Calculated properties

(101̄0) Zr₃Ti₃SiAs₂ surface in P6̄2m, d_slab = 12.0 Å / LDA / work function φ 3.81 eV